{"formula": "monoclinic CeAg3Br7", "sg": "Cm", "xc": "r²SCAN+rVV10", "nearest-neighbour bond length d(Ag–Br) [angstrom]": 2.62, "nearest-neighbour bond length d(Ce–Br) [angstrom]": 2.78}
{"formula": "tetragonal Ce2N2Te", "sg": "I4/mmm", "xc": "r2SCAN", "nearest-neighbour bond length d(Ce–N) [angstrom]": 2.28, "nearest-neighbour bond length d(Ce–Te) [angstrom]": 3.52}
{"formula": "rhombohedral Mg2Sc3CrS8", "sg": "R-3m", "xc": "r2SCAN", "nearest-neighbour bond length d(Mg–S) [angstrom]": 2.41, "nearest-neighbour bond length d(Cr–S) [angstrom]": 2.47, "nearest-neighbour bond length d(Sc–S) [angstrom]": 2.56}
{"formula": "hexagonal Y3Mg3IrPtCu", "sg": "P-6", "xc": "r2SCAN", "nearest-neighbour bond length d(Mg–Cu) [angstrom]": 2.68, "nearest-neighbour bond length d(Mg–Ir) [angstrom]": 2.86, "nearest-neighbour bond length d(Mg–Pt) [angstrom]": 2.86, "nearest-neighbour bond length d(Y–Ir) [angstrom]": 2.94}
{"formula": "monoclinic Y4SiAs2S", "sg": "P2/m", "xc": "r2SCAN", "nearest-neighbour bond length d(Y–Si) [angstrom]": 2.86, "nearest-neighbour bond length d(Y–As) [angstrom]": 2.87, "nearest-neighbour bond length d(Y–S) [angstrom]": 2.88}
{"formula": "tetragonal Pd4CuAu3", "sg": "I4/mmm", "xc": "r2SCAN", "nearest-neighbour bond length d(Pd–Au) [angstrom]": 2.74, "nearest-neighbour bond length d(Pd–Cu) [angstrom]": 2.74, "Au–Au nearest-neighbor distance [angstrom]": 2.80}
{"formula": "cubic NpSi3", "sg": "Pm-3m", "xc": "r2SCAN", "nearest-neighbour bond length d(Np–Si) [angstrom]": 2.84}
{"formula": "hexagonal Sr5Si7", "sg": "P-62m", "xc": "r2SCAN", "Si–Si nearest-neighbor distance [angstrom]": 2.43, "nearest-neighbour bond length d(Sr–Si) [angstrom]": 3.11}
{"formula": "tetragonal V3Cr2Au", "sg": "P4/mmm", "xc": "r2SCAN", "nearest-neighbour bond length d(V–Cr) [angstrom]": 2.53, "nearest-neighbour bond length d(V–Au) [angstrom]": 2.76}
{"formula": "La6AuSn2", "sg": "P-62m", "xc": "r2SCAN", "nearest-neighbour bond length d(La–Au) [angstrom]": 3.13, "nearest-neighbour bond length d(La–Sn) [angstrom]": 3.34}
{"formula": "orthorhombic MnNpSe3", "sg": "Cmcm", "xc": "r2SCAN", "nearest-neighbour bond length d(Mn–Se) [angstrom]": 2.55, "nearest-neighbour bond length d(Np–Se) [angstrom]": 2.85}
{"formula": "monoclinic NaSbP2S6", "sg": "P2_1", "xc": "r2SCAN", "nearest-neighbour bond length d(P–S) [angstrom]": 1.96, "nearest-neighbour bond length d(Sb–S) [angstrom]": 2.53, "nearest-neighbour bond length d(Na–S) [angstrom]": 2.96}
{"formula": "tetragonal V5Mo2Rh", "sg": "I4/mmm", "xc": "r2SCAN", "nearest-neighbour bond length d(V–Mo) [angstrom]": 2.62, "nearest-neighbour bond length d(V–Rh) [angstrom]": 2.62, "V–V nearest-neighbor distance [angstrom]": 2.62}
{"formula": "orthorhombic NaCu3F6", "sg": "Cmmm", "xc": "r2SCAN", "nearest-neighbour bond length d(Cu–F) [angstrom]": 1.90, "nearest-neighbour bond length d(Na–F) [angstrom]": 2.41}
{"formula": "orthorhombic Mg8AuAl2", "sg": "Immm", "xc": "r2SCAN", "nearest-neighbour bond length d(Mg–Au) [angstrom]": 2.68, "nearest-neighbour bond length d(Mg–Al) [angstrom]": 2.91, "Mg–Mg nearest-neighbor distance [angstrom]": 2.99}
{"formula": "orthorhombic Mn3Fe", "sg": "Pmm2", "xc": "r2SCAN", "Fe–Fe nearest-neighbor distance [angstrom]": 2.65, "Mn–Mn nearest-neighbor distance [angstrom]": 2.65}
{"formula": "Rh2ZnB2", "sg": "I4/mmm", "xc": "r2SCAN", "B–B nearest-neighbor distance [angstrom]": 2.07, "nearest-neighbour bond length d(Rh–B) [angstrom]": 2.13, "nearest-neighbour bond length d(Rh–Zn) [angstrom]": 2.62}
{"formula": "rhombohedral K3Tm3NpS8", "sg": "R-3m", "xc": "r²SCAN+rVV10", "nearest-neighbour bond length d(Np–S) [angstrom]": 2.70, "nearest-neighbour bond length d(Tm–S) [angstrom]": 2.70, "nearest-neighbour bond length d(K–S) [angstrom]": 3.17}
{"formula": "rhombohedral FeRhF6", "sg": "R-3", "xc": "r²SCAN+U", "nearest-neighbour bond length d(Fe–F) [angstrom]": 1.94, "nearest-neighbour bond length d(Rh–F) [angstrom]": 1.98}
{"formula": "Sr2AgIn6", "sg": "C2/m", "xc": "r2SCAN", "nearest-neighbour bond length d(Ag–In) [angstrom]": 2.85, "nearest-neighbour bond length d(Sr–In) [angstrom]": 3.45}
{"formula": "triclinic Cs3Pu2Cl8", "sg": "P-1", "xc": "r²SCAN+rVV10", "nearest-neighbour bond length d(Pu–Cl) [angstrom]": 2.76, "nearest-neighbour bond length d(Cs–Cl) [angstrom]": 3.27}
{"formula": "Mg3CuZn2", "sg": "Cmmm", "xc": "r2SCAN", "nearest-neighbour bond length d(Mg–Cu) [angstrom]": 2.70, "nearest-neighbour bond length d(Mg–Zn) [angstrom]": 2.79}
{"formula": "tetragonal LaCu8Zn4", "sg": "I4/mmm", "xc": "r2SCAN", "Zn–Zn nearest-neighbor distance [angstrom]": 2.42, "Cu–Cu nearest-neighbor distance [angstrom]": 2.46, "nearest-neighbour bond length d(Cu–Zn) [angstrom]": 2.49, "nearest-neighbour bond length d(La–Cu) [angstrom]": 3.13}
{"formula": "ZrRhIrPt", "sg": "Pmmm", "xc": "r2SCAN", "nearest-neighbour bond length d(Rh–Pt) [angstrom]": 2.79, "nearest-neighbour bond length d(Zr–Ir) [angstrom]": 2.79}
{"formula": "hexagonal Ta5Al3B", "sg": "P6_3/mcm", "xc": "r2SCAN", "nearest-neighbour bond length d(Ta–B) [angstrom]": 2.31, "Ta–Ta nearest-neighbor distance [angstrom]": 2.65, "nearest-neighbour bond length d(Ta–Al) [angstrom]": 2.72}
{"formula": "tetragonal Sc4MgCo3", "sg": "P4/mmm", "xc": "r2SCAN", "nearest-neighbour bond length d(Sc–Co) [angstrom]": 2.67, "Mg–Mg nearest-neighbor distance [angstrom]": 3.16}
{"formula": "tetragonal LaI2 (lanthanum diiodide)", "sg": "I4/mmm", "xc": "r²SCAN+rVV10", "nearest-neighbour bond length d(La–I) [angstrom]": 3.37}
{"formula": "orthorhombic Sc3Ni4Ge4", "sg": "Immm", "xc": "r2SCAN", "nearest-neighbour bond length d(Ni–Ge) [angstrom]": 2.28, "nearest-neighbour bond length d(Sc–Ge) [angstrom]": 2.85, "nearest-neighbour bond length d(Sc–Ni) [angstrom]": 2.89}
{"formula": "rhombohedral C3H9In", "sg": "R-3", "xc": "r²SCAN+rVV10", "nearest-neighbour bond length d(C–H) [angstrom]": 1.09, "nearest-neighbour bond length d(In–C) [angstrom]": 2.17}
{"formula": "monoclinic ordered Ba0.75Sr0.25", "sg": "P2/m", "xc": "r2SCAN", "Ba–Ba nearest-neighbor distance [angstrom]": 4.27, "nearest-neighbour bond length d(Ba–Sr) [angstrom]": 4.33, "Sr–Sr nearest-neighbor distance [angstrom]": 4.34}
{"formula": "Hf3CuAu2Al3", "sg": "P-62m", "xc": "r2SCAN", "nearest-neighbour bond length d(Cu–Al) [angstrom]": 2.57, "nearest-neighbour bond length d(Au–Al) [angstrom]": 2.62, "nearest-neighbour bond length d(Hf–Cu) [angstrom]": 2.75}
{"formula": "monoclinic Tl2BaCdF6", "sg": "P2_1/c", "xc": "r2SCAN", "nearest-neighbour bond length d(Cd–F) [angstrom]": 2.23, "nearest-neighbour bond length d(Ba–F) [angstrom]": 2.58, "nearest-neighbour bond length d(Tl–F) [angstrom]": 2.66}